{"formula": "Zn2SeS", "sg": "No. 156", "case": "point defect Fe(Zn) (next to 3 S and 1 Se), site fraction 1/16", "xc": "r2SCAN+rVV10", "net spin moment of the cell [μB]": 4, "largest spin moment on one atom [μB]": 3.353}
{"formula": "MoSeTe", "sg": "No. 186", "xc": "rev-vdW-DF2", "formation energy [eV per atom]": -0.4}
{"formula": "α-Bi2O3", "sg": "P21/c", "case": "(010) surface, 8.1 Å film", "xc": "r2SCAN+rVV10", "electron affinity [eV]": 2.4}
{"formula": "SnS2", "sg": "No. 227", "case": "(001) facet, slab thickness = 10.4 Å", "xc": "PET-MAD-S 1.6 (machine-learned potential)", "surface energy [J/m²]": 0.4}
{"formula": "LiInTe2", "sg": "P3m1", "case": "(11-20) surface, 6.9 Å film", "xc": "PBE+D3(BJ)", "computed band gap [eV]": 1.2, "measured": "bulk LiInTe2 (tetragonal, I-42d): band gap 1.5 eV (direct)"}
{"formula": "TiIrO4", "case": "(100) film, about 10 Å thick ({110} on the underlying tetragonal axes)", "xc": "r²SCAN", "work function [eV]": 6.0}
{"formula": "Ba2ZrTiO6", "sg": "No. 225", "xc": "GGA-PBE", "lattice constant a [Å]": 8.242}
{"formula": "NaSrAs", "sg": "No. 189", "case": "(10-10) facet, slab thickness = 6.7 Å", "xc": "GGA-PBEsol", "ionization energy [eV]": 3.0}
{"formula": "BeFeNiSi", "case": "thin (110)-oriented layer, thickness ≈ 8 Å, Ga substituted for the outermost Be", "xc": "GGA-PBEsol", "mean distance to the nearest neighbour [Å]": 2.300, "height between the outermost atoms [Å]": 6.877, "distance from a replaced site to the nearest atom of the rest of the film [Å]": 2.407}
{"formula": "C54 TiSi2", "sg": "No. 70", "case": "(001) facet, slab thickness = 8.4 Å", "xc": "PET-OMat-S (machine-learned potential)", "surface energy [J/m²]": 1.7}
{"formula": "WMoSe4", "sg": "C2/m", "case": "sheet, 3 layers", "xc": "PBE+D3(BJ)", "ionization energy [eV]": 4.9}
{"formula": "KNaTaNbO6", "sg": "Pmmm", "xc": "LDA", "formation energy [eV per atom]": -3.0}